Within r2SCAN, As substituting for Si at the Σ5 (001) twist grain boundary in diamond-cubic Si (substituting for Si 0.7 Å from the boundary plane, charge +1, one solute atom per 1.48 nm²) (remark: not checked against measurements; no finite-size charge correction) is found to have a segregation energy relative to a substitutional site in bulk Si (negative = favorable segregation) of -0.26 eV.